First-principles data

r2SCAN meta-GGA predicts that Ti-site Nb (Nb_Ti) in antiferrodistortive strontium titanium trioxide (1 in 8) has an a of 5.548 Å, a unit-cell parameter c of 7.879 Å, an average nearest-neighbor distance at the 6-coordinate dopant site of 1.976 Å and a volume change per atom of 1.233 %.
GGA-PBEsol gives YMnSiN in P4/nmm, tetragonal an a of 3.605 Å, a unit-cell parameter c of 8.397 Å, a D_calc of 5.659 g/cm3, a mean distance to the closest neighbouring atom of 2.027 Å and a closest atom–atom distance of 1.766 Å.
r2SCAN meta-GGA gives N-site C (C_N) (site 2 of 2) in TaCrN in P31m, trigonal (1 in 9) an a of 5.073 Å, a unit-cell parameter c of 4.638 Å, an average nearest-neighbor distance at the 6-coordinate dopant site of 2.049 Å and a volume change per atom of 0.307 %.
r2SCAN meta-GGA gives In substituting for Hg (site 1 of 3) in CdHgTe2 in Pm (1 in 6) an a of 8.088 Å, a b lattice parameter of 4.685 Å, a unit-cell parameter c of 11.37 Å, an average nearest-neighbor distance at the 4-coordinate dopant site of 2.880 Å and a volume change per atom of 1.488 %.